Calculated properties

Formula & Symmetry & Case & Functional & Remark & Result \\
\hline
RuAl(110) slab with one Br atom substituted at the Ru site 2.1 Å below its Al/Ru-terminated surface & - & - & rev-vdW-DF2 & - & height of Br relative to the top atomic plane of the clean surface -1.68 Å; off-site displacement of Br 0.55 Å; shortest Br–Ru distance 2.58 Å; shortest Br–Al distance 2.64 Å; Bader charge on Br -0.65 e; Δr$_{max}$ (host atoms) 0.69 Å \\
Mo(PF$_3$)_ads → Mo_ads + PF$_3$_ads step on the Si-terminated Mo$_5$Si$_3$(110) surface & - & - & rev-vdW-DF2 & - & Mo-F bond length in the transition state (breaking bond) 3.79 Å; abs(ν$_{imag}$) at the TS, rigid slab 45 cm^-1; Bader charge on the adsorbate in the transition state (net) -0.11 e; E$_{ZPE}$(TS) − E$_{ZPE}$(IS) 0.00 eV \\
the gas-phase ligand exchange NbH2F3 + SiH4 → NbH3F2 + SiH3F & - & - & transition-state theory with Eckart tunneling on CCSD(T)//ωB97X-D3(BJ) & not checked against measurements; its basis overbinds saddles with such heavy atoms, so the barrier is probably too low & log₁₀[k$_∞$(100 °C)/(cm³ molec⁻¹ s⁻¹)] -18.4; log₁₀[k$_∞$(200 °C)/(cm³ molec⁻¹ s⁻¹)] -17.3; log₁₀[k$_∞$(300 °C)/(cm³ molec⁻¹ s⁻¹)] -16.6; log₁₀[k$_∞$(400 °C)/(cm³ molec⁻¹ s⁻¹)] -16.0 \\
OH-terminated α-cristobalite SiO$_2$(101) bearing 4.9 single Si–OH groups per square nanometer & - & Cl atom (in C6H18ClInSbSi2; bonded to In; accepting an H bond from O) of the adsorbed product of the step O-InCl2* + Sb(SiMe3)3 → O-InCl(Sb(SiMe3)2)* + SiMe3Cl (earlier: InCl3 monomer binds at O-H and loses Cl as HCl), surface concentration Γ = 0.61 nm⁻² & HSE06 ΔSCF on r2SCAN+rVV10 geometries & not checked against measurements; the product may have lower forms; less sure, as electrons probably drifted into a level that the hole pulls down & Cl 2p3/2 binding energy minus that of Cl bonded to In in gaseous InCl$_3$ -1.55 eV \\
monoclinic ZrO$_2$ & P2$_1$/c & Ga–vacancy complex ($\mathrm{Ga_{Zr}}$–$\mathrm{V_{O}}$), charge -2, spin 1/2, on the O site with 3 Zr at a mean 2.09 Å, about C1 symmetry, nucleus: Zr with 6 O at 2.11 to 2.26 Å, with the most spin & PBEsol on HSE06 geometries & hardly checked against measurements for such a metal; the orbital term is left out, and may be large; the isotropic part lacks core polarization & Zr-91 spin-dipolar hyperfine constant A$_{dip}$ (A∥ = A$_{iso}$ + 2A_dip) 9.97 MHz \\
SiO$_2$ on InGaZnO$_4$ (both amorphous) & - & O atom (bonded to 1 H at 0.96 Å and 2 In at 2.10 to 2.19 Å; bonded to the added H; 4.0 Å into the amorphous InGaZnO4 from the interface) at an O vacancy with added 2 H (charge +4; 6.0 Å into the amorphous InGaZnO4 from the interface) in a stack & HSE06 ΔSCF & atoms' shifts narrowly missed their lab check; one small model of the interface; includes a wider rearrangement of the stack; an unsure alignment; the passivant doesn't stay bonded at the defect & O 1s core-level shift relative to the same atom in the defect-free structure 2.15 eV \\
WSi$_2$(110)/w-Al$_{0.86}$B$_{0.14}$N(0001)/WSi$_2$(110) heterostructure under short-circuit boundary conditions & - & 8 cation planes thick, ordered alloy with zigzag chains of the rarer cation, tetragonal WSi2 strained to fit the film, single domain & LDA on r2SCAN+rVV10 geometries & not checked against measurements; an interface reacted & out-of-plane electric field E$_z$ inside the film (negative if antiparallel to P) -2.8 MV/cm \\
Ru interstitial in amorphous SiBCN with an H content of 8% & - & net charge +1, mean of the cells & DD-PBE0 on r2SCAN geometries & not checked against measurements; the glass is a bond-switching model; charge or spin leaves the guest in some cells; an electronic state is unsure; the guest binds to a flaw of the glass in some cells; a lower path may be missing & E$_m$ for migration 10 Å away from the lowest-energy site 2.33 eV \\
clean In$_{0.5}$Ga$_{0.5}$As(110) & - & C atom (bonded to O, and to Ga of the surface) of intact adsorbed CO, surface concentration Γ = 0.69 nm⁻² & r2SCAN+rVV10 & the alloy is an ordered stand-in & C-O bond distance 1.13 Å; bond length between adsorbate C and surface Ga 2.19 Å; height z (z = 0 at the top heavy atom of the adsorbate-free surface) 1.1 Å \\
Ti2N & P42/mnm & cleavage on the (100) plane, anti-rutile-type structure, cut between atomic planes 0.46 Å apart, with Ti outermost on both sides & DFT-r2SCAN & r2SCAN probably overstates the clean faces' magnetism & energy per unit area to pull the two half-crystals rigidly apart by 0.15 Å 0.156 J m⁻²; energy per unit area to pull the two half-crystals rigidly apart by 0.3 Å 0.541 J m⁻²; energy per unit area to pull the two half-crystals rigidly apart by 0.45 Å 1.050 J m⁻²; energy per unit area to pull the two half-crystals rigidly apart by 0.6 Å 1.606 J m⁻²; energy per unit area to pull the two half-crystals rigidly apart by 0.8 Å 2.338 J m⁻²; energy per unit area to pull the two half-crystals rigidly apart by 1.05 Å 3.137 J m⁻² \\
the first transition state in the aqueous cleavage of the Si-O bond of SiF3-OAl(OH)3⁻ (a cluster model of a silicate of Al) by HF with H3O⁺ & - & 3 further explicit waters, etchant at 1 mol/L, its parts already together, associative path; at this point: Si-F forms & ωB97M-V/SMD//B3LYP-D4 & - & Si-O Wiberg bond order (bond to the leaving group) 0.89; IAO net charge q(Si) of the central atom 2.04 e; IAO charge q(O) of the leaving atom -1.06 e; Wiberg bond order (WBO) of the forming silicon–fluorine bond 0.20 \\
gaseous GaMe & - & name: methylgallium & binary-encounter-Bethe (BEB) theory on G0W0 levels//ωB97X-D3(BJ) & not checked against measurements & Maxwellian-averaged ionization rate coefficient at an electron temperature of 2 eV 5.6e-16 m³/s; Maxwellian-averaged ionization rate coefficient at an electron temperature of 3 eV 3.1e-15 m³/s; Maxwellian-averaged ionization rate coefficient at an electron temperature of 5 eV 1.5e-14 m³/s; Maxwellian-averaged ionization rate coefficient at an electron temperature of 10 eV 6.1e-14 m³/s \\
t-Hf$_{0.5}$Zr$_{0.5}$O$_2$ (001) slab in vacuum (P42/nmc, 6 cation layers) & - & indices in the a, b, c = 3.6, 3.6, 5.2 Å setting, Hf/Zr alternating plane by plane, after adsorption of 4 H$_2$O per side per 26 Å² cell & one-shot HSE06 on r2SCAN+rVV10 orbitals and geometries & not checked against measurements; it may have no barrier to the lower form; only metastable & formation energy relative to monoclinic P21/c bulk and gas-phase H$_2$O at 0 K 3.0 meV per cation \\
Ti$_5$Si$_3$ & P6$_3$/mcm & added Ta atom, Ti-site kick-out, with the displaced Ti kept in the cell & DFT-r2SCAN & - & atomic magnetic moment of tantalum 0 μ_B; trace of the relaxation volume tensor 13.6 Å3; minimum Ta-Si distance 2.59 Å; minimum Ta-Ti distance 3.11 Å \\
bare buckled-dimer Si(100)-p(2×2) surface & - & band of the rock of CH3 bonded to Si (the 3rd highest in wavenumber of 3 such; one mode per cell) at the reacting site after the step SiMe3(NMe2) → SiMe3* + NMe2*, slab model with a cell area of 1.2 nm² & DFT-PBEsol & not checked against measurements; the product may have lower forms & infrared intensity I$_⊥$ (per cell, field perpendicular to the surface plane) 0.0 km/mol \\
bare Ni(111) surface & - & ordered monolayer of the phosphonic acid C10H6F17O3P (R-PO(OH)2 → RPO3H* + ½ H2, R = 1H,1H,2H,2H-perfluorodecyl), 2.4 molecules/nm², 1 per cell & r2SCAN+rVV10 on rev-vdW-DF2 geometries & not checked against measurements; uncertain by about 0.2 μB & ΔM$_{spin}$ of the FM slab upon adsorption -0.2 μB per molecule \\
carbon on the oxygen site near the interface of a-Al$_2$O$_3$ on a-In$_3$GaZn$_2$O$_8$ & - & at a depth of 5.3 Å in amorphous In$_3$GaZn$_2$O$_8$ from interface 1 & DFT-r2SCAN & one site in one model; one charge is only metastable; includes a wider rearrangement of the stack; an unsure charge correction; the same calculation in HSE06 missed its lab check & defect level (+6/+5) above E$_V$ of a-In$_3$GaZn$_2$O$_8$ 3.94 eV \\
amorphous Ga-Zn oxide (Ga:Zn = 1:1) & - & Zn atom (bonded to 3 O; to 4 O without the defect; 1.82 Å from the defect) at an O vacancy (charge 0; the missing O was bonded to 4 Zn; nearest metals Zn at 1.8 Å, Zn at 1.8 Å, Zn at 1.9 Å, Zn at 3.0 Å and Ga at 3.3 Å) & LAK on r2SCAN geometries & such values missed their lab check; a learned potential made the glass & nuclear quadrupole coupling constant C_Q of ⁶⁷Zn 23.4 MHz \\
amorphous Ga-Zn oxide (Ga:Zn = 1:5) & - & O atom (bonded to 4 Zn at 1.96 to 2.13 Å), defect-free, quenched sample 4 & DFT-r2SCAN & such values missed their lab check; a learned potential made the glass & ¹⁷O C_Q 2.20 MHz; asymmetry parameter of the nuclear quadrupole interaction 0.83 \\
Ge on 1L 1T-PtS$_2$ (one adsorbed atom) & - & - & transition-state theory on PBEsol with r2SCAN+rVV10's prefactor & the same calculation in r2SCAN+rVV10 missed its lab check on barriers; only a scale, as the barrier is under 3 kT & Γ$_{hop}$ per path in the easiest direction at 400 °C 1.2e+11 s⁻¹ \\
MoS$_2$ & - & recoil event initiated on the molybdenum sublattice, 2H polytype, bonded to 6 S, 150-atom supercell at 0 K, r2SCAN+rVV10 lattice, recoil along [-1 0.73 0.27 -0.02], 55° off a bond direction, passing 0.8 Å from the Mo atom 3.1 Å ahead, single trajectory at 42.8 eV recoil & r2SCAN molecular dynamics & - & instantaneous KE of the primary recoil (t = 6.13 fs) 39.23 eV; instantaneous KE of the primary recoil (t = 10 fs) 35.01 eV; instantaneous KE of the primary recoil (t = 14.1 fs) 30.93 eV; instantaneous KE of the primary recoil (t = 20.09 fs) 22.60 eV; instantaneous KE of the primary recoil (t = 29.91 fs) 9.34 eV; instantaneous KE of the primary recoil (t = 46.35 fs) 2.82 eV \\
W & Im$\bar{3}$m & atomic carbon adsorbed on the (110) surface, unreconstructed vicinal (5 4 $\bar{1}$) surface, steps along [1$\bar{1}$1], terrace width 11.6 Å, one C per 8.2 Å of step length, C at a step site coordinated to 1 step-edge, 1 terrace and 2 step-foot W atoms & RPBE on rescaled PBEsol geometries & not checked against measurements & relative energy ΔE with respect to the most favorable terrace site 0.23 eV \\
Rh(EtCp)(chd) adsorbed on Rh(211) precovered with 7.3 CO per nm² & - & 1.78 nm² cell, chd: 1,3-cyclohexadiene & rev-vdW-DF2 & this method missed its lab check on clean surfaces; an adsorbate's ring lies on the surface, and has nearly left its metal; it binds differently on the clean surface & change in E$_{ads}$ with respect to the pristine surface (positive = less strongly bound) 0.92 eV \\
ferroelectric orthorhombic HfO$_2$ & - & C–Ta complex ($\mathrm{C_{O}}$–$\mathrm{Ta_{Hf}}$), charge 0, spin 1/2, on the O site with 3 Hf at a mean 2.10 Å, about C1 symmetry, nucleus: O with 3 Hf at 2.03 to 2.13 Å, 2.91 Å from the atom with the most spin & DD-PBE0 on HSE06 geometries & this charge is never the stable one; the electron may be partly the host's own & isotropic ¹⁷O hyperfine constant A$_{iso}$ -8.62 MHz; axial component of the ¹⁷O hyperfine tensor, (A∥ − A$_{iso}$)/2 -2.78 MHz; ¹⁷O quadrupolar coupling constant C$_Q$ 1.76 MHz; N↑ − N↓ in the atom's Voronoi cell 0.017 electrons \\
amorphous In-Ga-Zn oxide (In:Ga:Zn = 1:2:1) & - & O atom (bonded to 3 In and 1 Zn at 2.08 to 2.19 Å), defect-free, quenched sample 7 & DFT-r2SCAN & such values missed their lab check; a learned potential made the glass & ¹⁷O C_Q 4.49 MHz; asymmetry parameter of the nuclear quadrupole interaction 0.27 \\
adsorbed Al(CH$_3$)$_2$Cl → adsorbed Al(CH$_3$)$_2$ + adsorbed Cl on Al/Ni-terminated NiAl(110) bearing 1.2 iPr-dad ligands per nm² & - & 1.64 nm² cell, iPr-dad: 1,4-diisopropyl-1,4-diazabutadiene & rev-vdW-DF2 & this method missed its lab check on clean surfaces' barriers; the saddle has no imaginary mode on a rigid slab & activation barrier relative to the adsorbed reactant 0.17 eV; transition-state energy relative to the gas-phase reactant -1.21 eV \\
the reaction Ir(acac)3* → Ir(acac)2* + acac* on Ir(211) precovered with 1.1 acac per nm² & - & 1.82 nm² cell, acac: acetylacetonate & harmonic transition-state theory on optB88-vdW//rev-vdW-DF2 & the same calculation in rev-vdW-DF2 missed its lab check on clean surfaces' barriers; DFT didn't follow the whole path; may be too fast, as any rise to the separated fragments isn't counted & log10(k$_f$/s⁻¹) at 200 °C 0.9; log10(k$_f$/s⁻¹) at 300 °C 3.1; log10(k$_f$/s⁻¹) at 400 °C 4.6 \\
polar orthorhombic (Pca21) Hf$_{0.5}$Zr$_{0.5}$O$_2$ with Sr on 3.12% of the cation sites and compensating vacancies on 1.56% of the O sites & - & Zr$_{16}$Hf$_{15}$SrO$_{63}$ SQS (one configuration), (111) film strained biaxially by -2%, collective polarization reversal, anions crossing the cation planes, Pbcm-mediated & HSE06 on r2SCAN+rVV10 geometries & - & calculated band gap (at the transition state) 5.01 eV \\
amorphous In-Ga-Zn oxide (In:Ga:Zn = 2:3:1) & - & In atom (bonded to 5 O and 1 H; to 5 O without the defect; 1.96 Å from the defect) at interstitial H (charge -1; as H on metal; nearest metals In at 1.9 Å, In at 2.0 Å, Ga at 2.7 Å, In at 3.1 Å and Zn at 3.2 Å) & LAK on r2SCAN geometries & such values missed their lab check, which had only other elements; a learned potential made the glass; usually not the lowest form at this charge; includes a lasting rearrangement of the glass & ¹¹⁵In nuclear quadrupole coupling constant (C_Q) 170 MHz \\
surface-bound Al(C$_2$H$_5$)$_2$I on aluminum-terminated Al$_3$Ti(110) & - & - & detailed balance with unit sticking on rev-vdW-DF2 & this method missed its lab check on binding energies; some starts fell apart, so it may be short-lived & log₁₀ of the desorption rate coefficient in s⁻¹ at 200 °C 3.5 \\
reaction Co(Me-amd)2* → Co(CH3NC(CH2)NCH3)(Me-amd)* + H* on Si-terminated CoSi2(111) precovered with 8.1 Cl per nm² & - & 1.49 nm² cell, Me-amd: N,N'-dimethylacetamidinate & rev-vdW-DF2 & the surface itself rearranges & C-H bond length in the transition state (breaking bond) 1.89 Å; abs(ν$_{imag}$) at the TS, rigid slab 358 cm^-1; Bader charge on the adsorbate in the transition state (net) 0.13 e; E$_{ZPE}$(TS) − E$_{ZPE}$(IS) -0.15 eV \\
bare Ge(100) in the p(2×2) buckled-dimer reconstruction & - & F atom (bonded to W; one of 5 alike) of intact adsorbed WF6, surface concentration Γ = 0.78 nm⁻² & PBEsol ΔSCF on r2SCAN+rVV10 geometries & its lab check passed, but had no case like this; partly dissociated, with a bond stretched by over 18%; less sure, as electrons probably drifted into a level that the hole pulls down & binding energy E$_b$ of the fluorine 1s level with respect to the vacuum level of the surface without adsorbates (calibrated to one measured line) 689.93 eV \\